First-principles data

We ran PET-MAD-S 1.6 (machine-learned potential) on a substitutional Pb impurity at the In site in Ti3InN [C2/m, no. 12] (1-in-6 replacement) and found that its substitution energy E_sub is 0.3 eV.
When a neutral Al-on-La antisite defect in LaAl3Ge2 [P6_3/mmc, no. 194] (periodic cell with 48 atoms) is calculated with r2SCAN+rVV10, the electronic density of states near the Fermi level (within about 0.4 eV) is 0.390 states/eV per atom.
When In2Ga2TeSe2S [Pm, no. 6] is calculated with r2SCAN+D3(BJ), the ρ_calc is 5.113 g/cm3, the average nearest-neighbor distance is 2.491 angstrom, the lattice parameter along the a axis is 6.777 angstrom, the unit-cell parameter b is 3.894 angstrom, the c is 8.723 angstrom and the angle β between the conventional lattice vectors a and c is 104.4 degrees.
We ran SevenNet-0 (machine-learned potential) on Ca3Hf2SnN6 [C2/m] and found that its Hill shear modulus is 78.30 GPa, its E_VRH is 197.1 GPa, its maximum phonon frequency at Γ (simulation cell) is 539.9 cm^-1, its ΔE_mix vs. R-3m CaHfN2 and R-3m CaSnN2 is 8.706 meV atom⁻¹, its ν_VRH is 0.259 and its v_L (polycrystal) is 5.823 km/s.
We ran r2SCAN+SOC on a substitutional As impurity at the Sn site in Zr5GaSn3 [P6_3/mcm, no. 193] (1-in-12 replacement) and found that its electronic density of states near the Fermi level (within about 0.4 eV) is 0.576 states/eV per atom.
When a substitutional La impurity at the Ba site in Ba6IrPt2 [R-3, no. 148] (1-in-24 replacement) is calculated with r2SCAN+SOC (remark: doubtful: it includes the strain energy of another functional's geometry), the substitution energy E_sub is -0.6 eV.
We ran GGA-PBEsol on the LiSrP (11-20) surface [P-6m2, no. 187] (8.5 Å thin film) and found that its E_surf is 0.9 J/m2.
When La8Bi2SbAs3Te2 [P-1, no. 2] is calculated with r²SCAN, the formation energy is -1.7 eV atom⁻¹.
We ran rSCAN on Hf4Zr2GaSb2 [Amm2, no. 38] (remark: doubtful: it includes the strain energy of another functional's geometry) and found that its ΔE_mix vs. P-62m Hf6GaSb2 and P-62m Zr6GaSb2 is -31.54 meV atom⁻¹.
When a substitutional Al impurity at the Si site (site 7 of 10) in SnGeSi10 [Pmm2, no. 25] (1-in-20 replacement) is calculated with GGA-PBEsol, the substitution energy E_sub is 0.7 eV.
When a slab model of the (001) surface of MoNiB2 (≈13-Å-thick layer with the outermost Ni substituted by Pt, indices in the ordered crystal's lattice basis) is calculated with TM, the electronic density of states near the Fermi level (within about 0.2 eV) is 0.381 states/eV per atom.
We ran r²SCAN on the YSc2N3 (100) surface [Pmmn, no. 59] (9.7 Å thin film) and found that its average nearest-neighbor distance is 2.120 angstrom, its film thickness t from the outermost nuclear positions is 8.374 angstrom and its smallest interatomic separation is 2.041 angstrom.
We ran SCAN+rVV10 on the Ga2Al2NP3 (11-20) surface [P3m1, no. 156] (7.3 Å thin film) and found that its electron affinity (EA) is 3.8 eV.
When the VMoN (100) surface [P4/nmm, no. 129] (4.3 Å thin film) is calculated with r²SCAN, the E_surf is 2.8 J/m2.
When the (001) surface of Sc2GaSn3 [I41/amd] (7.5 Å film) is calculated with r2SCAN+D3(BJ), the E_surf is 1.2 J/m2.
When the MgPd2Zn (110) surface [P4/mmm, no. 123] (6.2 Å thin film) is calculated with vdW-DF3-opt1, the workfunction is 4.4 eV.
We ran HSE on the CsCdAs (100) surface [P4/nmm, no. 129] (9.2 Å thin film) and found that its electron affinity (EA) is 2.2 eV.
We ran r2SCAN+D3(BJ) on the neutral Ge vacancy in Na2CdGeO4 [I-4, no. 82] (periodic cell with 40 atoms) and found that its net magnetic moment of the simulation cell (spin only) is 4 μ_B and its maximum site-projected spin moment is 0.960 μ_B.
When a substitutional As impurity at the S site (site 2 of 4) in TaMoS2Te2 [P3m1, no. 156] (1-in-12 replacement) is calculated with rVV10, the electronic density of states near the Fermi level (within about 0.4 eV) is 0.607 states/eV per atom, the spin polarization around the Fermi energy is -2.04 %, the net magnetic moment of the simulation cell (spin only) is 2.51 μ_B and the maximum site-projected spin moment is 0.222 μ_B.
When Pb3Si3C4Ge2 [Cm, no. 8] is calculated with PET-OMat-S (machine-learned potential), the volume per atom is 18 Å3/atom.
When the Cd3Se2Te (010) surface [Cc, no. 9] (11.4 Å thin film) is calculated with vdW-DF-cx, the electron affinity (EA) is 4.5 eV.
We ran HSE on the (11-20) surface of Mg2Pb2SnS5 [R-3m] (5.9 Å film) and found that its calculated bandgap energy is 0.8 eV.
When ScO2 [C2/m] is calculated with HSE, the lattice parameter along the a axis is 6.552 angstrom, the unit-cell parameter b is 3.364 angstrom, the c is 5.742 angstrom, the ρ_calc is 4.060 g/cm3, the average nearest-neighbor distance is 1.882 angstrom and the angle β between the conventional lattice vectors a and c is 95.73 degrees.
We ran r²SCAN on a substitutional Rh impurity at the Ir site (next to 6 Al, 4 Ir, 2 Ru and 2 Ti) in Ti2Ru3Ir3Al4 [Imm2, no. 44] (1-in-6 replacement) and found that its substitution energy E_sub is -0.1 eV.